Simulation summary

We ran r2SCAN on LaFe4Si4 (space group #87) and found that its atomic volume is 15.0 Å³ per atom.